Simulation summary

According to r²SCAN, CoTa (Pnma) has an imaginary part of the interband dielectric function at 0.5 eV of 67, an imaginary part of the interband dielectric function at 0.75 eV of 43, an imaginary part of the interband dielectric function at 1 eV of 35, an imaginary part of the interband dielectric function at 1.25 eV of 32, an imaginary part of the interband dielectric function at 1.5 eV of 32 and an imaginary part of the interband dielectric function at 2 eV of 30.
According to r²SCAN, LaMg₇Zn₅ (Imm2) has an imaginary part of the interband dielectric function at 0.5 eV of 88, an imaginary part of the interband dielectric function at 0.75 eV of 65, an imaginary part of the interband dielectric function at 1 eV of 52, an imaginary part of the interband dielectric function at 1.25 eV of 58, an imaginary part of the interband dielectric function at 1.5 eV of 54 and an imaginary part of the interband dielectric function at 2 eV of 25.
At the r²SCAN+rVV10 level, PdTe₅ (P2/m) shows an imaginary part of the interband dielectric function at 0.5 eV of 103, an imaginary part of the interband dielectric function at 0.75 eV of 101, an imaginary part of the interband dielectric function at 1 eV of 56, an imaginary part of the interband dielectric function at 1.25 eV of 38, an imaginary part of the interband dielectric function at 1.5 eV of 34 and an imaginary part of the interband dielectric function at 2 eV of 18.
According to r²SCAN, In₄PtSc (Cmcm) has an imaginary part of the interband dielectric function at 3 eV of 17 and an imaginary part of the interband dielectric function at 5 eV of 5.6.
At the r²SCAN level, GaLaMg (P-62m) shows an imaginary part of the interband dielectric function at 0.5 eV of 28, an imaginary part of the interband dielectric function at 0.75 eV of 40, an imaginary part of the interband dielectric function at 1 eV of 38, an imaginary part of the interband dielectric function at 1.25 eV of 41, an imaginary part of the interband dielectric function at 1.5 eV of 34 and an imaginary part of the interband dielectric function at 2 eV of 28.
According to r²SCAN, BaGePt₂ (Pnma) has an imaginary part of the interband dielectric function at 3 eV of 12 and an imaginary part of the interband dielectric function at 5 eV of 5.5.
At the r²SCAN level, Mo₂TaTi₂ (R-3m) shows an imaginary part of the interband dielectric function at 3 eV of 23 and an imaginary part of the interband dielectric function at 5 eV of 14.
At the r²SCAN level, ThCd3 (P63/mmc) shows an imaginary part of the interband dielectric function at 3 eV of 8.3 and an imaginary part of the interband dielectric function at 5 eV of 10.
According to r²SCAN, Co₂La₂SiSn (P4mm) has an imaginary part of the interband dielectric function at 0.5 eV of 20, an imaginary part of the interband dielectric function at 0.75 eV of 20, an imaginary part of the interband dielectric function at 1 eV of 25, an imaginary part of the interband dielectric function at 1.25 eV of 22, an imaginary part of the interband dielectric function at 1.5 eV of 17 and an imaginary part of the interband dielectric function at 2 eV of 13.
At the r²SCAN level, Ga₂LaRhSi (Imm2) shows an imaginary part of the interband dielectric function at 0.5 eV of 37, an imaginary part of the interband dielectric function at 0.75 eV of 37, an imaginary part of the interband dielectric function at 1 eV of 33, an imaginary part of the interband dielectric function at 1.25 eV of 23, an imaginary part of the interband dielectric function at 1.5 eV of 25 and an imaginary part of the interband dielectric function at 2 eV of 21.
At the r²SCAN level, Mg2Ni2In (Immm) shows an imaginary part of the interband dielectric function at 3 eV of 18 and an imaginary part of the interband dielectric function at 5 eV of 5.2.
At the r²SCAN level, MgPt6Al8 (R-3) shows an imaginary part of the interband dielectric function at 0.5 eV of 31, an imaginary part of the interband dielectric function at 0.75 eV of 14, an imaginary part of the interband dielectric function at 1 eV of 11, an imaginary part of the interband dielectric function at 1.25 eV of 14, an imaginary part of the interband dielectric function at 1.5 eV of 14 and an imaginary part of the interband dielectric function at 2 eV of 9.4.
According to r²SCAN, AlCa₂Pd₃Si₄ (P-4m2) has an imaginary part of the interband dielectric function at 0.5 eV of 64, an imaginary part of the interband dielectric function at 0.75 eV of 46, an imaginary part of the interband dielectric function at 1 eV of 23, an imaginary part of the interband dielectric function at 1.25 eV of 23, an imaginary part of the interband dielectric function at 1.5 eV of 17 and an imaginary part of the interband dielectric function at 2 eV of 9.1.
According to r²SCAN, Sr2CoCuN (P4/mmm) has an imaginary part of the interband dielectric function at 0.5 eV of 25, an imaginary part of the interband dielectric function at 0.75 eV of 13, an imaginary part of the interband dielectric function at 1 eV of 16, an imaginary part of the interband dielectric function at 1.25 eV of 18, an imaginary part of the interband dielectric function at 1.5 eV of 10 and an imaginary part of the interband dielectric function at 2 eV of 12.
At the r²SCAN level, NiRuSr₂Zn₆ (R-3m) shows an imaginary part of the interband dielectric function at 3 eV of 10 and an imaginary part of the interband dielectric function at 5 eV of 5.6.
At the r²SCAN level, Pd₁₆Se₇ (I-43m) shows an imaginary part of the interband dielectric function at 0.5 eV of 37, an imaginary part of the interband dielectric function at 0.75 eV of 36, an imaginary part of the interband dielectric function at 1 eV of 42, an imaginary part of the interband dielectric function at 1.25 eV of 36, an imaginary part of the interband dielectric function at 1.5 eV of 24 and an imaginary part of the interband dielectric function at 2 eV of 14.